Calculated properties

| Compound | Space group | Functional | Density of states within about 0.4 eV of the Fermi energy [states/eV per atom] | GH [GPa] | Young's modulus (Voigt–Reuss–Hill average) [GPa] | Frequency of the highest optical mode at Γ in the computed cell [1/cm] | ΔE_mix vs. I4/mmm Ta2Pd3 and I4/mmm Ta2Pt3 [meV atom⁻¹] | ν (Hill average) |
|---|---|---|---|---|---|---|---|---|
| PtPd5Ta4 | Cmmm | PBEsol | 0.655 | 88.00 | 233.4 | 208.0 | -24.54 | 0.326 |